Relaxed structures from a DFT study of S on Rh's site at the 1/2⟨110⟩ edge dislocation in Rh (Fm-3m)

They can include metastable forms and reference structures, such as a clean host or a free molecule. Learned potentials proposed many of the starting structures, and made any amorphous part.

The defect in the dipole's cell (Rh743S), relaxed in PBEsol with the first 492 atoms held:
744
Lattice="41.6992 0 0 0.0692 26.1953 2.3156 0 0 9.2623" pbc="T T T"
Rh 16.78 1.034 0.742
Rh 36.153 1.019 0.745
Rh 14 1.176 0.719
Rh 38.925 1.153 0.724
Rh 0.006 1.285 0.7
Rh 11.214 1.309 0.691
Rh 2.791 1.379 0.671
Rh 5.601 1.407 0.656
Rh 8.422 1.389 0.664
Rh 30.493 7.317 0.715
Rh 33.156 7.396 0.716
Rh 35.806 7.503 0.72
Rh 38.43 7.634 0.739
Rh 25.084 0.738 0.801
Rh 27.861 0.737 0.801
Rh 30.628 0.792 0.788
Rh 19.55 0.901 0.766
Rh 33.389 0.894 0.767
Rh 14.578 7.658 0.751
Rh 12.017 7.824 0.811
Rh 41.007 7.792 0.788
Rh 1.848 7.905 0.868
Rh 4.384 7.889 0.949
Rh 9.481 7.899 0.9
Rh 6.939 7.875 0.963
Rh 7.033 3.547 1.344
Rh 12.718 3.399 1.441
Rh 1.308 3.503 1.411
Rh 9.903 3.521 1.391
Rh 4.162 3.551 1.354
Rh 23.738 2.932 1.529
Rh 26.478 2.904 1.532
Rh 29.216 2.93 1.529
Rh 20.998 3.008 1.517
Rh 31.953 3.004 1.519
Rh 18.252 3.119 1.499
Rh 34.696 3.109 1.502
Rh 37.447 3.234 1.481
Rh 15.493 3.253 1.474
Rh 40.213 3.371 1.452
Rh 31.776 9.541 1.483
Rh 34.407 9.638 1.492
Rh 37.022 9.764 1.509
Rh 13.395 9.936 1.548
Rh 39.62 9.91 1.537
Rh 34.248 16.243 1.51
Rh 36.844 16.389 1.54
Rh 0.509 10.043 1.577
Rh 3.093 10.103 1.615
Rh 5.663 10.103 1.632
Rh 8.229 10.099 1.623
Rh 10.809 10.058 1.59
Rh 39.457 16.518 1.558
Rh 0.388 16.619 1.567
Rh 10.941 16.633 1.568
Rh 3.026 16.684 1.574
Rh 5.665 16.708 1.577
Rh 8.304 16.691 1.575
Rh 5.607 5.671 1.94
Rh 2.731 5.662 2.002
Rh 8.459 5.662 1.965
Rh 11.401 5.601 2.108
Rh 16.992 5.339 2.244
Rh 35.967 5.327 2.25
Rh 14.24 5.472 2.208
Rh 38.702 5.452 2.223
Rh 41.498 5.583 2.156
Rh 7.062 25.436 2.25
Rh 22.426 5.138 2.272
Rh 25.132 5.09 2.277
Rh 27.836 5.09 2.277
Rh 30.541 5.136 2.273
Rh 19.714 5.225 2.262
Rh 33.25 5.219 2.264
Rh 33.052 11.78 2.257
Rh 35.662 11.901 2.276
Rh 38.263 12.043 2.299
Rh 12.157 12.201 2.336
Rh 40.862 12.181 2.328
Rh 35.438 18.519 2.309
Rh 38.056 18.652 2.33
Rh 1.667 18.846 2.336
Rh 40.704 18.763 2.335
Rh 4.334 18.893 2.336
Rh 7.002 18.897 2.336
Rh 9.669 18.858 2.336
Rh 34.92 25 2.33
Rh 37.693 25.135 2.309
Rh 15.367 25.154 2.306
Rh 12.598 25.284 2.283
Rh 40.458 25.262 2.287
Rh 1.52 25.368 2.266
Rh 4.286 25.429 2.251
Rh 9.834 25.385 2.261
Rh 1.765 12.274 2.36
Rh 4.365 12.309 2.383
Rh 6.959 12.308 2.386
Rh 9.555 12.281 2.368
Rh 32.139 24.871 2.355
Rh 15.391 1.105 3.046
Rh 37.538 1.086 3.05
Rh 12.607 1.247 3.021
Rh 40.314 1.221 3.028
Rh 1.398 1.339 3
Rh 4.191 1.401 2.976
Rh 7.014 1.404 2.972
Rh 9.82 1.358 2.991
Rh 29.16 7.291 3.031
Rh 31.826 7.352 3.031
Rh 34.484 7.447 3.033
Rh 15.878 7.583 3.05
Rh 37.122 7.566 3.042
Rh 34.305 14.039 3.05
Rh 26.473 0.73 3.118
Rh 29.246 0.758 3.112
Rh 32.009 0.839 3.093
Rh 18.166 0.966 3.069
Rh 34.77 0.955 3.071
Rh 13.291 7.742 3.093
Rh 39.725 7.71 3.074
Rh 0.58 7.864 3.14
Rh 36.904 14.182 3.078
Rh 39.507 14.319 3.099
Rh 0.423 14.427 3.116
Rh 10.9 14.44 3.12
Rh 3.044 14.491 3.131
Rh 5.663 14.512 3.139
Rh 8.281 14.496 3.134
Rh 36.52 20.767 3.131
Rh 39.245 20.887 3.111
Rh 0.26 20.987 3.099
Rh 11.084 21.003 3.098
Rh 2.967 21.057 3.092
Rh 5.671 21.086 3.089
Rh 8.376 21.067 3.091
Rh 3.115 7.908 3.229
Rh 10.748 7.88 3.169
Rh 33.753 20.635 3.176
Rh 5.66 7.875 3.282
Rh 8.213 7.888 3.255
Rh 2.727 3.541 3.696
Rh 5.598 3.55 3.658
Rh 8.47 3.543 3.677
Rh 11.318 3.47 3.736
Rh 25.108 2.911 3.847
Rh 27.847 2.91 3.847
Rh 22.369 2.965 3.84
Rh 30.584 2.962 3.841
Rh 19.627 3.06 3.824
Rh 33.324 3.054 3.827
Rh 16.875 3.184 3.803
Rh 36.07 3.17 3.808
Rh 14.108 3.325 3.774
Rh 38.828 3.302 3.783
Rh 41.604 3.441 3.75
Rh 33.093 9.586 3.803
Rh 35.717 9.698 3.815
Rh 38.323 9.835 3.837
Rh 35.545 16.317 3.842
Rh 1.567 23.199 3.843
Rh 9.782 23.215 3.841
Rh 4.304 23.256 3.836
Rh 7.043 23.263 3.835
Rh 12.102 10.006 3.884
Rh 40.914 9.983 3.872
Rh 1.802 10.084 3.913
Rh 4.38 10.106 3.942
Rh 6.945 10.101 3.946
Rh 9.517 10.087 3.924
Rh 38.149 16.457 3.866
Rh 40.77 16.573 3.879
Rh 1.706 16.656 3.886
Rh 4.346 16.701 3.892
Rh 6.985 16.704 3.892
Rh 9.623 16.667 3.887
Rh 32.239 22.713 3.938
Rh 35.018 22.852 3.903
Rh 37.778 22.985 3.877
Rh 12.524 23.124 3.856
Rh 40.526 23.104 3.858
Rh 9.921 5.642 4.338
Rh 4.181 5.672 4.271
Rh 7.027 5.668 4.258
Rh 1.252 5.631 4.398
Rh 15.623 5.404 4.545
Rh 12.839 5.542 4.488
Rh 40.089 5.519 4.515
Rh 23.779 5.109 4.591
Rh 26.484 5.084 4.593
Rh 29.188 5.107 4.591
Rh 21.071 5.178 4.583
Rh 31.895 5.173 4.585
Rh 18.355 5.279 4.57
Rh 34.607 5.27 4.573
Rh 37.33 5.388 4.554
Rh 34.359 11.836 4.581
Rh 36.964 11.971 4.602
Rh 39.562 12.115 4.629
Rh 34.145 18.441 4.602
Rh 36.742 18.589 4.638
Rh 39.378 18.711 4.65
Rh 36.308 25.068 4.635
Rh 13.981 25.221 4.61
Rh 39.076 25.2 4.614
Rh 0.14 25.319 4.592
Rh 11.216 25.34 4.587
Rh 2.901 25.405 4.573
Rh 5.673 25.44 4.565
Rh 8.449 25.417 4.569
Rh 0.464 12.235 4.659
Rh 10.856 12.248 4.668
Rh 3.066 12.298 4.689
Rh 5.662 12.311 4.703
Rh 8.256 12.3 4.695
Rh 0.334 18.808 4.651
Rh 11.001 18.823 4.651
Rh 3 18.874 4.652
Rh 5.669 18.9 4.652
Rh 8.336 18.883 4.652
Rh 30.748 24.82 4.686
Rh 33.53 24.933 4.658
Rh 0.006 1.285 5.331
Rh 11.214 1.309 5.322
Rh 2.791 1.379 5.302
Rh 5.601 1.407 5.287
Rh 8.422 1.389 5.295
Rh 30.493 7.317 5.347
Rh 33.156 7.396 5.347
Rh 25.084 0.738 5.432
Rh 27.861 0.737 5.432
Rh 30.628 0.792 5.419
Rh 19.55 0.901 5.397
Rh 33.389 0.894 5.398
Rh 16.78 1.034 5.373
Rh 36.153 1.019 5.376
Rh 14 1.176 5.35
Rh 38.925 1.153 5.355
Rh 35.806 7.503 5.351
Rh 38.43 7.634 5.37
Rh 14.578 7.658 5.382
Rh 12.017 7.824 5.443
Rh 41.007 7.792 5.419
Rh 35.604 14.11 5.38
Rh 38.204 14.253 5.405
Rh 12.208 14.394 5.427
Rh 40.813 14.378 5.423
Rh 1.733 14.465 5.44
Rh 9.59 14.474 5.443
Rh 37.885 20.829 5.435
Rh 40.603 20.94 5.42
Rh 1.614 21.026 5.41
Rh 9.729 21.04 5.409
Rh 12.44 20.958 5.419
Rh 4.32 21.077 5.406
Rh 7.023 21.083 5.405
Rh 1.848 7.905 5.5
Rh 9.481 7.899 5.531
Rh 4.354 14.506 5.452
Rh 6.972 14.509 5.454
Rh 35.145 20.702 5.464
Rh 4.384 7.889 5.58
Rh 6.939 7.875 5.594
Rh 1.308 3.503 6.042
Rh 7.033 3.547 5.975
Rh 9.903 3.521 6.022
Rh 4.162 3.551 5.985
Rh 20.998 3.008 6.148
Rh 18.252 3.119 6.13
Rh 34.696 3.109 6.133
Rh 37.447 3.234 6.112
Rh 15.493 3.252 6.105
Rh 12.718 3.399 6.072
Rh 40.213 3.371 6.083
Rh 31.776 9.541 6.114
Rh 34.407 9.638 6.123
Rh 37.022 9.764 6.14
Rh 34.248 16.243 6.141
Rh 5.673 23.266 6.15
Rh 23.738 2.932 6.16
Rh 26.478 2.904 6.163
Rh 29.216 2.93 6.161
Rh 31.953 3.004 6.15
Rh 13.395 9.936 6.179
Rh 39.62 9.91 6.169
Rh 0.509 10.043 6.208
Rh 3.093 10.103 6.246
Rh 10.809 10.058 6.221
Rh 36.844 16.389 6.171
Rh 39.457 16.518 6.189
Rh 0.388 16.619 6.198
Rh 10.941 16.633 6.199
Rh 3.026 16.684 6.205
Rh 5.665 16.708 6.208
Rh 8.304 16.691 6.206
Rh 33.633 22.782 6.235
Rh 36.4 22.92 6.205
Rh 39.153 23.047 6.183
Rh 13.897 23.066 6.181
Rh 0.198 23.155 6.166
Rh 2.935 23.233 6.154
Rh 8.413 23.245 6.153
Rh 11.152 23.174 6.163
Rh 5.663 10.103 6.263
Rh 8.229 10.099 6.254
Rh 2.731 5.662 6.633
Rh 5.607 5.671 6.571
Rh 8.459 5.662 6.597
Rh 11.401 5.601 6.739
Rh 14.24 5.472 6.839
Rh 41.498 5.583 6.787
Rh 22.426 5.138 6.903
Rh 25.132 5.09 6.908
Rh 27.836 5.09 6.908
Rh 30.541 5.136 6.904
Rh 19.714 5.225 6.893
Rh 33.25 5.219 6.895
Rh 16.992 5.339 6.875
Rh 35.967 5.327 6.881
Rh 38.702 5.452 6.854
Rh 33.052 11.78 6.888
Rh 35.662 11.901 6.907
Rh 38.263 12.043 6.93
Rh 35.438 18.519 6.94
Rh 37.693 25.135 6.94
Rh 15.367 25.154 6.937
Rh 12.598 25.284 6.914
Rh 40.458 25.262 6.919
Rh 1.52 25.368 6.897
Rh 4.286 25.429 6.883
Rh 7.062 25.436 6.881
Rh 9.834 25.385 6.892
Rh 12.157 12.201 6.967
Rh 40.862 12.181 6.959
Rh 1.765 12.274 6.991
Rh 4.365 12.309 7.014
Rh 6.959 12.308 7.017
Rh 9.555 12.281 6.999
Rh 38.056 18.652 6.961
Rh 1.667 18.846 6.967
Rh 40.704 18.763 6.967
Rh 4.334 18.893 6.967
Rh 7.002 18.897 6.967
Rh 9.669 18.858 6.967
Rh 32.139 24.871 6.986
Rh 34.92 25 6.961
Rh 1.398 1.339 7.631
Rh 4.191 1.401 7.607
Rh 7.014 1.404 7.603
Rh 9.82 1.358 7.622
Rh 26.473 0.73 7.749
Rh 29.246 0.758 7.742
Rh 32.009 0.839 7.724
Rh 18.166 0.966 7.7
Rh 34.77 0.955 7.702
Rh 15.391 1.105 7.677
Rh 37.538 1.086 7.681
Rh 12.607 1.247 7.652
Rh 40.314 1.221 7.659
Rh 29.16 7.291 7.662
Rh 31.826 7.352 7.662
Rh 34.484 7.447 7.663
Rh 15.878 7.583 7.681
Rh 37.122 7.566 7.673
Rh 13.291 7.742 7.723
Rh 39.725 7.71 7.705
Rh 34.305 14.039 7.682
Rh 36.904 14.182 7.709
Rh 39.507 14.319 7.73
Rh 0.423 14.427 7.747
Rh 39.245 20.887 7.742
Rh 0.26 20.987 7.73
Rh 11.084 21.003 7.729
Rh 2.967 21.057 7.723
Rh 5.671 21.086 7.721
Rh 8.376 21.067 7.722
Rh 0.58 7.864 7.771
Rh 10.748 7.88 7.8
Rh 10.9 14.44 7.751
Rh 3.044 14.491 7.762
Rh 5.663 14.512 7.77
Rh 8.281 14.496 7.765
Rh 33.753 20.635 7.808
Rh 36.52 20.767 7.763
Rh 3.115 7.909 7.86
Rh 5.66 7.875 7.913
Rh 8.213 7.888 7.885
Rh 2.727 3.541 8.327
Rh 5.598 3.55 8.288
Rh 8.47 3.543 8.308
Rh 16.874 3.183 8.434
Rh 36.07 3.17 8.439
Rh 14.108 3.325 8.405
Rh 38.828 3.302 8.414
Rh 41.604 3.441 8.381
Rh 11.318 3.469 8.366
Rh 33.093 9.586 8.434
Rh 35.717 9.698 8.446
Rh 25.108 2.911 8.478
Rh 27.847 2.91 8.478
Rh 22.369 2.965 8.471
Rh 30.584 2.962 8.472
Rh 19.627 3.06 8.455
Rh 33.324 3.054 8.457
Rh 38.323 9.835 8.468
Rh 12.102 10.006 8.515
Rh 40.914 9.983 8.503
Rh 1.802 10.084 8.544
Rh 35.545 16.317 8.473
Rh 38.149 16.457 8.497
Rh 40.77 16.573 8.51
Rh 1.706 16.656 8.517
Rh 4.346 16.701 8.523
Rh 6.985 16.704 8.523
Rh 9.623 16.667 8.518
Rh 35.018 22.852 8.534
Rh 37.778 22.985 8.508
Rh 12.524 23.124 8.487
Rh 40.526 23.104 8.489
Rh 1.567 23.199 8.474
Rh 9.782 23.215 8.472
Rh 4.304 23.256 8.467
Rh 7.043 23.263 8.466
Rh 4.38 10.106 8.573
Rh 6.945 10.101 8.577
Rh 9.517 10.087 8.555
Rh 32.239 22.713 8.569
Rh 4.181 5.672 8.902
Rh 7.027 5.668 8.889
Rh 1.251 5.631 9.029
Rh 9.921 5.642 8.969
Rh 12.839 5.542 9.119
Rh 40.089 5.519 9.145
Rh 23.779 5.109 9.221
Rh 26.484 5.084 9.224
Rh 29.188 5.107 9.222
Rh 21.071 5.178 9.214
Rh 31.895 5.173 9.216
Rh 18.355 5.279 9.201
Rh 34.607 5.27 9.204
Rh 15.623 5.404 9.176
Rh 37.33 5.388 9.185
Rh 34.359 11.836 9.212
Rh 36.964 11.971 9.233
Rh 34.145 18.441 9.233
Rh 13.981 25.221 9.241
Rh 39.076 25.2 9.245
Rh 0.14 25.319 9.223
Rh 11.216 25.34 9.218
Rh 2.901 25.405 9.204
Rh 5.673 25.44 9.196
Rh 8.449 25.417 9.2
Rh 39.562 12.115 9.259
Rh 0.464 12.235 9.29
Rh 10.856 12.248 9.299
Rh 3.066 12.298 9.32
Rh 5.662 12.311 9.334
Rh 8.256 12.3 9.326
Rh 36.742 18.589 9.269
Rh 39.378 18.711 9.28
Rh 0.334 18.808 9.282
Rh 11.001 18.823 9.282
Rh 3 18.874 9.282
Rh 5.669 18.9 9.283
Rh 8.336 18.883 9.282
Rh 30.748 24.82 9.317
Rh 33.53 24.933 9.288
Rh 36.308 25.068 9.266
Rh 35.604 14.11 10.011
Rh 38.204 14.253 10.035
Rh 1.614 21.026 10.041
Rh 9.729 21.04 10.04
Rh 12.44 20.958 10.05
Rh 4.32 21.078 10.036
Rh 7.023 21.083 10.036
Rh 12.208 14.394 10.057
Rh 40.813 14.378 10.054
Rh 1.733 14.465 10.071
Rh 4.354 14.506 10.083
Rh 6.972 14.509 10.085
Rh 9.59 14.474 10.074
Rh 35.145 20.702 10.095
Rh 37.885 20.829 10.066
Rh 40.603 20.94 10.051
Rh 36.4 22.92 10.836
Rh 39.153 23.047 10.813
Rh 13.897 23.066 10.812
Rh 0.198 23.155 10.796
Rh 2.935 23.233 10.785
Rh 8.413 23.245 10.784
Rh 11.152 23.174 10.794
Rh 5.673 23.266 10.781
Rh 33.633 22.782 10.866
Rh 22.491 7.317 0.716
Rh 25.158 7.274 0.716
Rh 27.826 7.275 0.715
Rh 19.831 7.4 0.718
Rh 17.188 7.515 0.725
Rh 22.314 0.797 0.787
Rh 23.913 16.054 1.437
Rh 29.071 16.065 1.431
Rh 21.222 9.54 1.486
Rh 23.86 9.479 1.477
Rh 26.498 9.462 1.474
Rh 29.137 9.482 1.477
Rh 18.597 9.647 1.497
Rh 15.987 9.782 1.516
Rh 21.36 16.101 1.485
Rh 31.657 16.115 1.467
Rh 18.778 16.25 1.509
Rh 16.181 16.402 1.541
Rh 13.57 16.535 1.556
Rh 25.232 18.298 2.083
Rh 27.786 18.282 2.09
Rh 25.192 11.662 2.232
Rh 27.81 11.664 2.229
Rh 30.431 11.699 2.241
Rh 22.688 18.262 2.152
Rh 30.325 18.261 2.169
Rh 20.151 18.364 2.236
Rh 22.574 11.691 2.25
Rh 19.959 11.784 2.263
Rh 17.35 11.913 2.279
Rh 14.753 12.063 2.305
Rh 32.865 18.359 2.254
Rh 17.589 18.527 2.301
Rh 14.975 18.669 2.327
Rh 12.33 18.78 2.334
Rh 18.147 25.01 2.329
Rh 23.724 24.79 2.384
Rh 26.545 24.767 2.396
Rh 29.356 24.786 2.383
Rh 20.931 24.877 2.358
Rh 23.824 7.291 3.032
Rh 26.492 7.269 3.03
Rh 21.16 7.355 3.033
Rh 18.507 7.455 3.036
Rh 21.311 13.928 3.027
Rh 23.907 13.872 2.998
Rh 26.501 13.862 2.978
Rh 29.098 13.869 2.989
Rh 31.703 13.925 3.018
Rh 20.932 0.843 3.093
Rh 23.698 0.761 3.111
Rh 18.712 14.045 3.052
Rh 16.116 14.197 3.079
Rh 13.514 14.337 3.101
Rh 16.529 20.781 3.133
Rh 13.799 20.906 3.111
Rh 19.306 20.642 3.186
Rh 22.22 20.537 3.331
Rh 30.875 20.53 3.302
Rh 25.125 20.513 3.407
Rh 27.962 20.498 3.41
Rh 25.226 16.08 3.721
Rh 27.789 16.066 3.731
Rh 22.541 9.513 3.793
Rh 25.18 9.466 3.79
Rh 27.818 9.467 3.791
Rh 30.457 9.507 3.796
Rh 19.907 9.59 3.806
Rh 17.29 9.711 3.821
Rh 14.689 9.858 3.846
Rh 22.65 16.085 3.768
Rh 30.366 16.08 3.761
Rh 20.063 16.177 3.806
Rh 32.953 16.172 3.805
Rh 17.476 16.326 3.842
Rh 14.876 16.473 3.864
Rh 12.256 16.589 3.878
Rh 20.829 22.713 3.944
Rh 18.041 22.861 3.905
Rh 15.276 23.003 3.876
Rh 23.673 22.639 3.998
Rh 26.55 22.627 4.021
Rh 29.412 22.626 3.992
Rh 23.958 18.309 4.409
Rh 26.51 18.3 4.392
Rh 29.059 18.264 4.441
Rh 26.502 11.661 4.543
Rh 29.12 11.676 4.55
Rh 21.417 18.296 4.495
Rh 31.594 18.293 4.531
Rh 21.264 11.734 4.572
Rh 23.886 11.675 4.555
Rh 31.742 11.734 4.565
Rh 18.652 11.848 4.585
Rh 16.05 11.987 4.607
Rh 13.455 12.137 4.636
Rh 18.876 18.443 4.591
Rh 16.287 18.603 4.634
Rh 13.655 18.728 4.648
Rh 16.757 25.082 4.633
Rh 22.326 24.824 4.687
Rh 25.131 24.774 4.707
Rh 27.956 24.77 4.707
Rh 19.54 24.938 4.658
Rh 22.491 7.318 5.346
Rh 25.159 7.274 5.346
Rh 27.825 7.276 5.347
Rh 19.83 7.4 5.349
Rh 22.608 13.884 5.331
Rh 25.207 13.865 5.299
Rh 27.799 13.862 5.298
Rh 30.4 13.89 5.318
Rh 22.314 0.796 5.419
Rh 17.189 7.517 5.356
Rh 20.011 13.98 5.357
Rh 33.004 13.975 5.35
Rh 17.415 14.119 5.384
Rh 14.817 14.27 5.407
Rh 15.162 20.847 5.436
Rh 32.34 20.573 5.539
Rh 17.911 20.711 5.47
Rh 20.743 20.572 5.562
Rh 26.544 20.509 5.735
Rh 29.403 20.505 5.69
Rh 23.731 20.555 5.691
Rh 23.942 16.069 6.041
Rh 26.498 16.071 6.035
Rh 21.223 9.537 6.116
Rh 23.858 9.476 6.108
Rh 26.495 9.468 6.107
Rh 29.137 9.482 6.108
Rh 18.6 9.655 6.131
Rh 15.987 9.781 6.147
Rh 21.365 16.107 6.126
Rh 29.072 16.065 6.06
Rh 31.658 16.115 6.099
Rh 18.781 16.242 6.133
Rh 16.182 16.401 6.168
Rh 13.57 16.535 6.189
Rh 19.431 22.784 6.236
Rh 16.657 22.934 6.205
Rh 25.132 22.649 6.337
Rh 27.982 22.624 6.33
Rh 22.242 22.663 6.286
Rh 30.835 22.655 6.277
Rh 25.237 18.308 6.71
Rh 27.787 18.28 6.725
Rh 22.675 18.374 6.726
Rh 30.325 18.261 6.8
Rh 22.574 11.691 6.877
Rh 25.195 11.655 6.861
Rh 27.811 11.664 6.862
Rh 30.431 11.699 6.872
Rh 19.957 11.78 6.892
Rh 17.349 11.913 6.912
Rh 14.754 12.064 6.936
Rh 20.14 18.349 6.882
Rh 32.865 18.359 6.886
Rh 17.587 18.525 6.934
Rh 14.975 18.669 6.958
Rh 12.33 18.779 6.965
Rh 23.724 24.792 7.015
Rh 26.549 24.772 7.029
Rh 29.357 24.786 7.014
Rh 20.932 24.876 6.987
Rh 18.148 25.01 6.96
Rh 23.897 13.843 7.632
Rh 26.495 13.864 7.608
Rh 29.095 13.869 7.62
Rh 31.701 13.925 7.65
Rh 20.932 0.844 7.724
Rh 23.699 0.762 7.742
Rh 23.824 7.29 7.662
Rh 26.492 7.269 7.661
Rh 21.16 7.354 7.663
Rh 18.506 7.454 7.666
Rh 21.321 13.911 7.666
Rh 18.718 14.044 7.682
Rh 16.119 14.197 7.711
Rh 13.516 14.338 7.733
Rh 13.8 20.905 7.742
Rh 19.317 20.64 7.821
Rh 16.531 20.781 7.765
Rh 30.876 20.529 7.932
Rh 25.121 20.52 8.046
Rh 27.962 20.498 8.041
Rh 22.222 20.569 7.967
S 22.771 16.547 8.102
Rh 22.54 9.506 8.428
Rh 25.178 9.463 8.423
Rh 27.818 9.467 8.422
Rh 30.457 9.507 8.427
Rh 19.908 9.586 8.438
Rh 25.152 16.051 8.372
Rh 27.765 16.066 8.363
Rh 30.351 16.079 8.392
Rh 20.105 16.151 8.445
Rh 32.948 16.171 8.436
Rh 17.289 9.71 8.452
Rh 14.689 9.858 8.477
Rh 17.497 16.326 8.472
Rh 14.895 16.471 8.495
Rh 12.26 16.588 8.509
Rh 18.042 22.861 8.535
Rh 15.276 23.002 8.507
Rh 23.68 22.643 8.632
Rh 29.413 22.625 8.623
Rh 20.829 22.72 8.574
Rh 26.55 22.628 8.657
Rh 26.512 18.296 9.022
Rh 23.982 18.315 9.071
Rh 29.057 18.262 9.073
Rh 21.266 11.73 9.2
Rh 23.881 11.67 9.183
Rh 26.5 11.658 9.175
Rh 29.119 11.676 9.181
Rh 31.742 11.734 9.195
Rh 18.653 11.843 9.216
Rh 16.052 11.987 9.238
Rh 21.423 18.279 9.153
Rh 31.593 18.292 9.161
Rh 18.88 18.445 9.223
Rh 13.455 12.137 9.267
Rh 16.288 18.603 9.266
Rh 13.656 18.726 9.278
Rh 22.326 24.827 9.319
Rh 25.133 24.775 9.34
Rh 27.957 24.77 9.34
Rh 19.538 24.941 9.289
Rh 16.756 25.083 9.264
Rh 25.193 13.86 9.929
Rh 27.794 13.864 9.925
Rh 30.398 13.89 9.949
Rh 22.606 13.876 9.961
Rh 20.019 13.977 9.982
Rh 33.003 13.975 9.981
Rh 17.417 14.122 10.013
Rh 14.818 14.27 10.038
Rh 17.911 20.712 10.1
Rh 15.162 20.846 10.067
Rh 20.738 20.585 10.194
Rh 32.337 20.573 10.17
Rh 23.673 20.528 10.34
Rh 29.4 20.503 10.32
Rh 26.536 20.504 10.367
Rh 26.494 16.071 10.669
Rh 16.657 22.933 10.836
Rh 22.234 22.67 10.919
Rh 30.834 22.655 10.908
Rh 19.433 22.787 10.869
Rh 25.113 22.631 10.965
Rh 27.98 22.621 10.961
